| Compound | Symmetry | System | Method | Result |
|---|---|---|---|---|
| Ca6HfO8 | Fm-3m | - | MACE-MPA-0 (machine-learned potential) | shear modulus (Hill average) 68.53 GPa; Young's modulus (Hill average) 168.2 GPa; elastic constant C11 185.6 GPa; elastic constant C12 61.54 GPa; elastic constant C44 73.24 GPa; Poisson's ratio (Hill average) 0.228 |
| triclinic RbCrI3 | P-1, #2 | neutral vacant chromium site (Va(Cr)) (site 2 of 2), 30 atoms per supercell | HSE06 hybrid DFT | computed widest gap near the Fermi level 0.845 eV; net spin moment of the cell 18 μB; largest spin moment on one atom 3.651 μB |
| trigonal PtB (11-20) surface | P-3m1, #164 | 6.1 Å thin film | HSE06 hybrid DFT | computed band gap 0.00 eV |
| monoclinic ordered Hg0.75Zn0.25S (010) surface | Cm, #8 | 8.1 Å thin film | r2SCAN meta-GGA | surface energy 0.26 J/m² |